DFT results

Calculations on Mg3Sc2Os (P4/mmm) with HSE06 yield a lowest zone-center optical phonon frequency (negative if imaginary) of 90.46 cm-1.